Relaxed structures from a DFT study of Sn on Si's site next to interstitial Li in SiO2 (P3221)

They can include metastable forms and reference structures, such as a clean host or a free molecule. Learned potentials proposed many of the starting structures, and made any amorphous part.

A periodic cell (LiO96Si47Sn, charge +1), relaxed in HSE06:
145
Lattice="-12.4556 4.3147 0 -2.4911 -12.9442 0 7.4733 4.3147 10.9336" pbc="T T T"
Si -13.606 -6.464 0.048
Si -8.589 -6.404 0.008
Si -11.141 -2.058 0.002
Si -1.216 -2.08 0.035
Si -8.663 2.249 0.016
Si -3.777 -6.161 0.107
O -4.715 -10.446 0.647
O -2.241 -6.103 0.597
O -12.15 -6.242 0.683
O -7.182 -6.094 0.718
O -9.726 -1.821 0.706
O -4.766 -1.796 0.704
O -12.25 2.531 0.732
O -7.233 2.47 0.722
O -2.246 -11.156 1.15
O -9.654 -6.907 1.105
O -12.247 -2.528 1.07
O -7.246 -2.545 1.108
O -9.75 1.792 1.116
O -4.725 1.758 1.109
O -2.288 -2.541 1.151
O -4.687 -6.567 1.366
Si -3.693 -10.897 1.819
Si -11.081 -6.682 1.812
Si -1.22 -6.558 1.772
Si -8.654 -2.271 1.836
Si -3.719 -2.262 1.84
Si -6.142 2.041 1.831
Si -11.169 2.055 1.83
Si -6.191 -6.472 1.933
O -11.575 -8.036 2.523
O -1.725 -7.924 2.454
O -9.162 -3.621 2.548
O 0.796 -3.627 2.522
O -1.699 0.686 2.507
O -6.631 -7.88 2.566
O -4.248 -3.604 2.56
O -6.622 0.706 2.597
O -3.574 -9.727 2.919
O -10.976 -5.507 2.897
O -1.098 -5.399 2.884
O -8.505 -1.098 2.931
O -5.989 3.231 2.91
O -3.566 -1.107 2.96
O 1.427 -1.116 2.957
O -6.201 -5.323 3.063
Si -2.623 -8.618 3.605
Si -10.111 -4.364 3.622
Si -0.136 -4.337 3.628
Si -2.601 -0.017 3.644
Si -10.075 4.298 3.643
Si -7.569 -8.614 3.651
Si -5.16 -4.275 3.711
Si -7.603 0.011 3.672
O -3.547 -7.514 4.319
O -11.173 -3.326 4.25
O -8.58 1.105 4.349
O 1.46 1.135 4.288
O -8.529 -7.544 4.379
O -1.042 -3.253 4.404
O -3.514 1.088 4.378
O -6.048 -3.161 4.459
O -1.664 -9.305 4.707
O 0.807 -5.089 4.696
O -1.628 -0.711 4.73
O -4.122 3.629 4.745
O -9.191 -5.019 4.775
O -4.193 -5.002 4.777
O -6.717 -0.66 4.847
O -9.185 3.624 4.807
Si 1.241 -6.482 5.37
Si 1.332 2.283 5.414
Si -8.677 -6.374 5.483
Si -3.693 -6.378 5.451
Si -1.153 -2.055 5.476
Si -8.675 2.258 5.472
Si -3.622 2.28 5.455
Si -6.206 -2.008 5.56
O -9.723 -2.034 5.966
O -7.217 2.501 6.122
O 2.757 2.531 6.121
O -7.252 -6.084 6.177
O -2.275 -6.117 6.168
O 0.267 -1.795 6.197
O -2.202 2.53 6.166
O -4.783 -1.725 6.273
O -4.765 -6.875 6.547
O 0.218 -6.867 6.552
O -2.246 -2.448 6.607
O 0.283 1.816 6.551
O -4.685 1.857 6.598
O -7.238 6.095 6.613
O -7.251 -2.462 6.713
O 2.778 -2.511 6.659
Si -8.788 -2.447 7.205
Si -6.134 2.119 7.235
Si -6.169 -6.569 7.268
Si -1.194 -6.576 7.273
Si -3.664 -2.226 7.314
Si 1.327 -2.249 7.33
Si 3.768 2.021 7.272
Si -1.124 2.085 7.275
O -9.21 -3.844 7.879
O 3.253 0.643 7.932
O -1.665 -7.924 8.013
O 0.868 -3.642 7.99
O -6.497 0.714 7.983
O -1.595 0.712 8
O -4.184 5.033 7.994
O -4.127 -3.564 8.063
O 3.457 -5.646 8.36
O -5.978 -5.414 8.374
O -1.04 -5.402 8.368
O -3.541 -1.025 8.434
O -1.02 3.215 8.414
O -6.064 3.252 8.375
O 1.424 -1.115 8.477
O 3.839 3.116 8.457
Si 2.33 -8.725 9.093
Si -5.073 -4.328 9.128
Si -0.08 -4.336 9.092
Sn 4.555 -4.323 9.126
Li -5.065 0.006 9.122
Si -2.479 0.01 9.126
Si 2.324 0.063 9.118
Si -5.104 4.326 9.105
Si -0.116 4.342 9.13
O 1.37 1.206 9.734
O 1.445 -7.568 9.781
O -6.073 -3.273 9.832
O -0.99 -3.207 9.796
O -3.539 1.043 9.826
O -1.087 5.436 9.801
O 3.486 -2.987 9.911
O -6.038 5.375 9.875
O 0.826 -5.052 10.214
O -1.607 -0.71 10.247
O -4.139 3.578 10.164
O 5.77 3.576 10.225
O -4.142 -4.998 10.257
O -6.481 -0.731 10.252
O 3.246 -0.47 10.342
O 0.786 3.686 10.294
Si 1.311 -6.421 10.906
Si 1.28 2.291 10.93

A periodic cell (LiO96Si47Sn, net moment 1 μB), relaxed in HSE06:
145
Lattice="-12.4556 4.3147 0 -2.4911 -12.9442 0 7.4733 4.3147 10.9336" pbc="T T T"
Si -6.176 -10.747 0.011
Si -8.588 -6.437 0.036
Si -3.753 -6.069 0.014
Si -6.221 -1.987 0.008
Si -13.557 -6.482 0.054
O -2.262 -5.971 0.64
O -4.76 -10.509 0.742
O -12.08 -6.485 0.684
O -7.159 -6.12 0.693
O -9.739 -1.813 0.688
O -4.791 -1.772 0.717
O -12.234 2.55 0.732
O -7.255 2.498 0.696
O -12.267 -2.469 1.051
O -7.267 -2.544 1.108
O -2.278 -2.498 1.079
O -4.778 1.723 1.096
O -9.749 1.779 1.096
O -2.227 -11.134 1.16
O -9.572 -6.948 1.199
O -4.67 -6.705 1.196
Si -1.237 -6.507 1.763
Si -8.684 -2.274 1.827
Si -3.693 -2.245 1.802
Si -6.183 2.048 1.816
Si -11.158 2.057 1.825
Si -3.661 -10.908 1.854
Si -11.031 -6.779 1.85
Si -6.123 -6.535 1.862
O -1.732 -7.887 2.43
O -9.208 -3.627 2.525
O -4.149 -3.614 2.517
O 0.801 -3.625 2.515
O -11.466 -8.118 2.618
O -6.584 -7.912 2.557
O -6.696 0.727 2.577
O -1.622 0.681 2.591
O -3.557 -9.715 2.932
O -11.01 -5.544 2.871
O -1.093 -5.387 2.916
O -8.54 -1.106 2.924
O -3.531 -1.097 2.928
O -5.988 3.237 2.885
O -6.063 -5.374 2.981
O 1.455 -1.125 2.961
Si -7.552 -8.628 3.635
Si -2.595 -8.604 3.59
Si -10.164 -4.384 3.587
Si -5.076 -4.289 3.649
Si -0.11 -4.335 3.639
Si -7.634 0 3.669
Si -2.592 -0.021 3.672
Si -10.042 4.261 3.686
O -11.28 -3.374 4.173
O -8.508 -7.535 4.336
O -3.512 -7.51 4.331
O 1.493 1.123 4.289
O -5.984 -3.166 4.351
O -0.986 -3.244 4.435
O -8.61 1.066 4.382
O -3.532 1.074 4.388
O -1.624 -9.303 4.677
O 0.841 -5.111 4.68
O -9.232 -5.033 4.736
O -4.125 -4.986 4.753
O -6.69 -0.686 4.783
O -1.672 -0.735 4.788
O -4.154 3.596 4.759
O -9.195 3.586 4.869
Si 1.24 -6.539 5.306
Si -8.683 -6.374 5.443
Si -3.661 -6.363 5.449
Si 1.335 2.28 5.403
Si -1.157 -2.069 5.523
Si -6.17 -2.038 5.483
Si -8.695 2.206 5.525
Si -3.683 2.242 5.493
O -9.686 -2.227 5.773
O -7.26 -6.07 6.139
O 2.741 2.527 6.145
O -2.253 -6.118 6.194
O -4.75 -1.746 6.204
O -7.246 2.434 6.171
O -2.265 2.495 6.217
O 0.228 -1.755 6.275
O 0.246 -6.878 6.532
O -4.765 -6.838 6.52
O 0.245 1.824 6.506
O -7.212 -2.561 6.589
O -2.254 -2.523 6.627
O -4.745 1.797 6.617
O -7.239 6.081 6.57
O 2.709 -2.519 6.663
Si -8.742 -2.345 7.077
Si -6.181 -6.563 7.232
Si -1.155 -6.592 7.276
Si -3.68 -2.238 7.299
Si -6.195 2.024 7.32
Si -1.138 2.072 7.284
Si 3.794 2.052 7.273
Si 1.316 -2.209 7.39
O 3.504 -5.299 7.863
O -4.18 5.019 7.93
O -1.634 -7.942 8.013
O -9.133 -3.649 7.951
O -1.559 0.702 8.048
O 3.292 0.71 8.007
O -4.191 -3.552 8.058
O 0.84 -3.582 8.071
O -6.55 0.679 8.106
O -6.011 -5.431 8.361
O -0.986 -5.438 8.387
O -3.533 -1.022 8.393
O -1.003 3.218 8.406
O 3.93 3.21 8.385
O -6.067 3.257 8.364
O 1.431 -1.039 8.5
Si 2.393 -8.637 9.074
Si -5.132 -4.326 9.121
Si -0.078 -4.344 9.137
Li -5.11 0.005 9.071
Si -2.488 -0.01 9.135
Si -5.094 4.323 9.058
Si -0.115 4.354 9.124
Si 2.316 0.138 9.16
Sn 4.442 -4.423 9.358
O 3.68 -2.617 9.608
O 1.33 1.302 9.696
O 1.449 -7.548 9.795
O -6.146 -3.312 9.842
O -1.043 -3.267 9.846
O -3.536 1.035 9.825
O -5.986 5.415 9.829
O -1.094 5.464 9.755
O -4.112 3.589 10.115
O -4.178 -4.996 10.235
O 5.823 3.621 10.191
O 0.845 -5.043 10.263
O -1.65 -0.763 10.268
O -6.246 -0.728 10.312
O 0.751 3.737 10.338
O 3.155 -0.31 10.474
Si -3.68 2.266 10.907
Si 6.293 2.269 10.923
Si -1.207 6.575 10.921

A periodic cell (LiO96Si47Sn, charge +1), relaxed in DD-r2SCAN (41.7% exact exchange):
145
Lattice="-12.2604 4.2471 0 -2.4521 -12.7414 0 7.3562 4.2471 10.7833" pbc="T T T"
Si -8.432 -6.284 0.012
Si -1.173 -2.022 0.028
Si -8.502 2.243 0.018
Si -13.372 -6.333 0.052
Si -3.698 -6.034 0.104
O -4.576 -10.28 0.593
O -11.905 -6.13 0.637
O -2.164 -5.993 0.558
O -7.013 -6.002 0.676
O -9.523 -1.791 0.658
O -4.637 -1.752 0.661
O -7.059 2.444 0.672
O -11.998 2.489 0.677
O -9.45 -6.8 1.131
O -12.011 -2.49 1.085
O -7.077 -2.501 1.125
O -4.589 1.734 1.13
O -9.534 1.766 1.143
O -2.151 -10.985 1.181
O -2.197 -2.496 1.166
O -4.562 -6.471 1.371
Si -1.187 -6.473 1.745
Si -3.611 -10.747 1.793
Si -10.889 -6.597 1.788
Si -8.498 -2.257 1.807
Si -3.639 -2.241 1.813
Si -10.97 2 1.802
Si -6.02 1.991 1.805
Si -6.065 -6.397 1.903
O -11.419 -7.948 2.448
O -1.72 -7.835 2.382
O 0.773 -3.615 2.442
O -1.687 0.637 2.432
O -6.526 -7.802 2.495
O -9.029 -3.61 2.468
O -4.191 -3.583 2.484
O -6.534 0.656 2.519
O -3.54 -9.61 2.913
O -10.823 -5.462 2.902
O -1.1 -5.351 2.88
O -8.393 -1.119 2.925
O -5.907 3.141 2.912
O -6.108 -5.282 3.047
O -3.524 -1.125 2.958
O 1.38 -1.138 2.952
Si -7.463 -8.476 3.603
Si -2.604 -8.48 3.555
Si -9.969 -4.295 3.57
Si -0.151 -4.265 3.574
Si -7.504 0.012 3.617
Si -2.579 -0.008 3.594
Si -9.942 4.231 3.591
Si -5.093 -4.204 3.654
O -3.514 -7.358 4.23
O -11.008 -3.227 4.152
O 1.417 1.152 4.197
O -8.408 -7.375 4.273
O -5.974 -3.07 4.349
O -1.039 -3.148 4.294
O -8.464 1.126 4.255
O -3.479 1.123 4.274
O -1.648 -9.117 4.672
O 0.778 -4.963 4.672
O -9.059 -4.892 4.744
O -4.135 -4.877 4.747
O -1.618 -0.645 4.708
O -4.075 3.623 4.732
O -6.626 -0.606 4.81
O -9.057 3.609 4.77
Si 1.243 -6.355 5.293
Si 1.334 2.273 5.338
Si -8.518 -6.245 5.405
Si -3.611 -6.249 5.377
Si -1.113 -1.993 5.397
Si -8.518 2.248 5.393
Si -3.547 2.27 5.384
Si -6.093 -1.954 5.476
O -9.521 -1.994 5.847
O -2.176 -6.014 6.04
O -7.05 2.473 5.99
O -2.114 2.493 6.046
O 2.771 2.495 5.999
O -7.082 -5.978 6.056
O 0.319 -1.761 6.073
O -4.659 -1.698 6.146
O -4.63 -6.753 6.503
O 0.274 -6.767 6.495
O -2.156 -2.416 6.546
O -4.56 1.82 6.544
O 0.336 1.798 6.5
O 2.792 -2.468 6.604
O -7.095 -2.432 6.641
O -7.069 5.996 6.551
Si -8.631 -2.431 7.095
Si -6.022 2.061 7.128
Si -6.053 -6.483 7.171
Si -1.149 -6.495 7.169
Si -3.585 -2.214 7.209
Si 1.33 -2.223 7.229
Si -1.083 2.035 7.178
Si 3.734 1.971 7.168
O -9.077 -3.821 7.735
O 3.196 0.601 7.792
O -6.424 0.662 7.828
O -4.135 4.91 7.836
O -1.658 -7.84 7.86
O -4.079 -3.552 7.909
O 0.848 -3.611 7.85
O -1.573 0.66 7.855
O 3.395 -5.597 8.258
O -5.912 -5.37 8.31
O -1.03 -5.356 8.288
O -3.493 -1.048 8.347
O -1.027 3.13 8.338
O -5.987 3.155 8.292
O 1.384 -1.115 8.386
O 3.77 3.033 8.367
Si 2.28 -8.585 8.964
Si -5.014 -4.258 9.006
Si -0.09 -4.265 8.968
Sn 4.454 -4.254 8.999
Li -5.001 0.006 8.988
Si -2.448 0.008 8.999
Si 2.274 0.072 8.99
Si -5.044 4.257 8.972
Si -0.134 4.278 9.002
O 1.403 -7.416 9.61
O -0.992 -3.123 9.63
O 1.337 1.231 9.569
O -1.082 5.397 9.633
O -5.989 -3.17 9.664
O 3.426 -2.89 9.746
O -3.496 1.06 9.655
O -5.965 5.335 9.691
O 0.813 -4.93 10.106
O -6.406 -0.675 10.149
O -1.589 -0.661 10.145
O -4.089 3.564 10.057
O 5.673 3.568 10.115
O -4.092 -4.873 10.155
O 3.182 -0.415 10.228
O 0.763 3.672 10.182
Si 1.318 -6.299 10.752
Si -3.592 2.242 10.781
Si 1.283 2.284 10.779

A periodic cell (LiO96Si47Sn, net moment 1 μB), relaxed in DD-r2SCAN (41.7% exact exchange):
145
Lattice="-12.2604 4.2471 0 -2.4521 -12.7414 0 7.3562 4.2471 10.7833" pbc="T T T"
Si -6.076 -10.571 0.012
Si -8.451 -6.322 0.049
Si -3.677 -5.946 0.012
Si -6.112 -1.933 0.012
Si -13.33 -6.334 0.06
O -11.844 -6.346 0.635
O -2.187 -5.861 0.605
O -9.548 -1.791 0.641
O -4.657 -10.373 0.714
O -7.013 -6.031 0.663
O -4.677 -1.73 0.681
O -11.998 2.504 0.673
O -7.107 2.472 0.654
O -7.113 -2.508 1.127
O -2.201 -2.463 1.097
O -12.039 -2.438 1.08
O -9.556 1.74 1.125
O -4.676 1.67 1.106
O -2.146 -10.944 1.188
O -9.389 -6.849 1.227
O -4.558 -6.599 1.195
Si -1.215 -6.428 1.743
Si -3.592 -10.764 1.841
Si -10.857 -6.697 1.827
Si -6.011 -6.461 1.838
Si -8.543 -2.268 1.8
Si -3.625 -2.23 1.78
Si -10.982 1.993 1.798
Si -6.085 1.988 1.79
O -1.745 -7.803 2.362
O -9.091 -3.622 2.448
O 0.751 -3.621 2.432
O -11.347 -8.04 2.525
O -6.488 -7.837 2.494
O -4.108 -3.597 2.451
O -1.598 0.617 2.539
O -6.634 0.672 2.501
O -3.537 -9.602 2.939
O -10.867 -5.511 2.889
O -1.112 -5.351 2.923
O -8.445 -1.136 2.92
O -3.496 -1.122 2.931
O -5.914 3.14 2.884
O -5.982 -5.336 2.977
O 1.383 -1.16 2.961
Si -2.591 -8.468 3.548
Si -10.031 -4.324 3.542
Si -7.456 -8.497 3.589
Si -0.143 -4.27 3.589
Si -5.022 -4.222 3.604
Si -7.556 -0.006 3.619
Si -2.576 -0.023 3.632
Si -9.932 4.188 3.629
O -11.12 -3.286 4.095
O -8.4 -7.381 4.237
O -3.494 -7.354 4.248
O 1.43 1.135 4.195
O -5.924 -3.083 4.255
O -1.003 -3.147 4.329
O -8.517 1.081 4.293
O -3.506 1.1 4.285
O -1.622 -9.117 4.649
O 0.801 -4.991 4.656
O -9.105 -4.919 4.707
O -4.081 -4.862 4.733
O -4.119 3.579 4.746
O -1.682 -0.679 4.786
O -6.616 -0.638 4.751
O -9.081 3.57 4.825
Si 1.235 -6.413 5.237
Si 1.323 2.264 5.328
Si -8.533 -6.256 5.369
Si -3.589 -6.235 5.385
Si -6.068 -1.985 5.407
Si -8.558 2.197 5.445
Si -3.623 2.22 5.424
Si -1.134 -2.02 5.454
O -9.493 -2.169 5.656
O -7.098 -5.978 6.018
O -7.095 2.406 6.035
O 2.746 2.481 6.017
O -2.161 -6.02 6.069
O -4.637 -1.721 6.085
O -2.194 2.445 6.104
O 0.267 -1.734 6.157
O 0.297 -6.78 6.483
O -4.636 -6.713 6.494
O -7.067 -2.518 6.532
O 0.287 1.798 6.46
O -7.079 5.981 6.517
O -2.179 -2.504 6.575
O 2.712 -2.471 6.615
O -4.642 1.748 6.562
Si -8.601 -2.337 6.976
Si -6.074 -6.478 7.143
Si -1.117 -6.514 7.18
Si -3.616 -2.234 7.2
Si -6.105 1.967 7.209
Si -1.11 2.014 7.193
Si 3.746 1.992 7.171
Si 1.304 -2.191 7.298
O 3.41 -5.278 7.812
O -9.019 -3.659 7.783
O -4.135 4.897 7.785
O -1.635 -7.861 7.867
O 0.81 -3.561 7.94
O -4.159 -3.547 7.909
O -1.546 0.642 7.913
O 3.214 0.653 7.859
O -6.503 0.624 7.951
O -5.971 -5.38 8.299
O -0.991 -5.396 8.316
O -3.499 -1.051 8.314
O -1.023 3.131 8.332
O 3.835 3.112 8.309
O -5.999 3.161 8.279
O 1.367 -1.048 8.422
Si 2.324 -8.506 8.941
Li -5.053 0.006 8.92
Si -5.047 4.253 8.929
Si -5.094 -4.256 9.004
Si -0.102 -4.279 9.025
Si -2.472 -0.018 9.018
Si 2.253 0.136 9.033
Si -0.143 4.284 9
Sn 4.335 -4.349 9.249
O 3.624 -2.542 9.459
O 1.294 1.316 9.541
O 1.399 -7.387 9.609
O -5.932 5.371 9.643
O -1.101 5.416 9.593
O -6.072 -3.195 9.681
O -1.059 -3.182 9.686
O -3.508 1.05 9.655
O -4.083 3.572 10.018
O -4.156 -4.882 10.139
O 5.702 3.609 10.087
O 0.806 -4.928 10.173
O -6.168 -0.651 10.2
O -1.65 -0.716 10.179
O 0.715 3.712 10.226
O 3.093 -0.271 10.346
Si -3.62 2.246 10.759
Si 6.2 2.254 10.765
Si -1.186 6.493 10.776

A periodic cell (LiO96Si47Sn, net moment 1 μB), relaxed in r2SCAN:
145
Lattice="-12.2978 4.2601 0 -2.4596 -12.7802 0 7.3787 4.2601 10.8319" pbc="T T T"
Si -6.077 -10.576 0.006
Si -3.685 -6.004 0.019
Si -6.12 -1.942 0.013
Si -13.348 -6.321 0.072
Si -8.46 -6.336 0.053
O -11.832 -6.357 0.611
O -6.993 -6.049 0.642
O -2.16 -5.91 0.564
O -9.542 -1.78 0.622
O -12.005 2.519 0.648
O -7.097 2.502 0.634
O -4.623 -10.369 0.678
O -4.66 -1.725 0.661
O -12.037 -2.46 1.118
O -2.181 -2.478 1.14
O -4.648 1.696 1.137
O -2.113 -10.996 1.22
O -7.103 -2.531 1.159
O -9.552 1.735 1.152
O -9.375 -6.881 1.263
O -4.535 -6.625 1.262
Si -1.21 -6.47 1.746
Si -3.588 -10.804 1.843
Si -10.872 -6.731 1.837
Si -8.559 -2.283 1.81
Si -3.634 -2.245 1.796
Si -11.006 1.989 1.802
Si -6.091 1.995 1.796
Si -6.022 -6.49 1.861
O -1.748 -7.855 2.371
O -9.126 -3.654 2.442
O 0.751 -3.66 2.415
O -11.383 -8.096 2.51
O -6.513 -7.89 2.493
O -4.14 -3.628 2.453
O -6.646 0.646 2.474
O -1.621 0.594 2.505
O -10.918 -5.552 2.927
O -1.151 -5.375 2.937
O -5.959 3.133 2.933
O -3.562 -9.653 2.977
O -6.039 -5.363 3.02
O 1.365 -1.179 2.992
O -8.486 -1.149 2.952
O -3.54 -1.138 2.973
Si -7.493 -8.521 3.616
Si -2.612 -8.495 3.576
Si -10.079 -4.338 3.561
Si -0.166 -4.28 3.591
Si -5.064 -4.232 3.632
Si -7.58 0.003 3.625
Si -2.601 -0.012 3.639
Si -9.973 4.202 3.641
O -11.195 -3.289 4.088
O -8.451 -7.386 4.243
O 1.415 1.158 4.189
O -3.539 -7.368 4.26
O -5.98 -3.077 4.275
O -1.039 -3.13 4.306
O -8.553 1.114 4.277
O -3.542 1.134 4.271
O -1.635 -9.119 4.707
O 0.782 -4.983 4.691
O -9.143 -4.908 4.752
O -4.108 -4.852 4.781
O -6.63 -0.599 4.787
O -1.692 -0.638 4.819
O -4.135 3.627 4.802
O -9.111 3.616 4.867
Si 1.23 -6.427 5.248
Si -8.555 -6.262 5.4
Si -3.602 -6.246 5.419
Si -6.091 -1.968 5.442
Si -3.625 2.241 5.448
Si 1.337 2.276 5.357
Si -1.133 -2.005 5.46
Si -8.573 2.22 5.461
O -9.508 -2.189 5.625
O -7.094 -5.977 6.027
O -7.087 2.431 6.035
O 2.787 2.494 6.023
O -2.145 -6.028 6.076
O -4.633 -1.712 6.103
O 0.3 -1.721 6.131
O -2.166 2.457 6.102
O 0.322 -6.81 6.533
O 0.324 1.784 6.52
O -4.628 -6.736 6.565
O -7.087 -2.492 6.597
O -2.158 -2.511 6.613
O -4.625 1.743 6.614
O -7.069 5.992 6.58
O 2.748 -2.489 6.654
Si -8.656 -2.342 6.991
Si -6.095 -6.497 7.188
Si -1.118 -6.548 7.213
Si -3.616 -2.251 7.231
Si -6.117 1.957 7.235
Si -1.103 2.005 7.225
Si 3.765 1.987 7.209
Si 1.309 -2.208 7.307
O 3.296 -5.281 7.807
O -9.054 -3.691 7.798
O -4.163 4.896 7.809
O -1.646 -7.921 7.875
O -4.163 -3.596 7.914
O 0.777 -3.595 7.917
O -6.527 0.581 7.944
O -1.546 0.608 7.926
O 3.225 0.623 7.876
O -6.039 3.141 8.343
O -6.027 -5.395 8.366
O -1.021 -5.441 8.384
O -3.519 -1.08 8.381
O -1.054 3.12 8.391
O 3.821 3.106 8.373
O 1.345 -1.072 8.461
Si 2.319 -8.531 8.983
Si -5.119 -4.255 9.045
Li -5.072 0.017 8.974
Si -5.082 4.262 8.976
Si -0.153 4.29 9.039
Si -0.117 -4.29 9.053
Si -2.477 -0.023 9.065
Si 2.257 0.115 9.069
Sn 4.339 -4.427 9.263
O 3.568 -2.63 9.528
O 1.384 -7.391 9.638
O 1.291 1.308 9.58
O -1.114 5.447 9.619
O -1.084 -3.176 9.709
O -6.087 -3.143 9.693
O -3.522 1.071 9.682
O -5.989 5.394 9.674
O -4.101 3.61 10.09
O -4.18 -4.871 10.206
O 0.823 -4.903 10.22
O 5.716 3.645 10.154
O -1.644 -0.691 10.257
O -6.168 -0.579 10.329
O 0.718 3.732 10.282
O 3.117 -0.3 10.385
Si -3.618 2.264 10.813
Si 6.221 2.268 10.819
Si -1.179 6.524 10.824
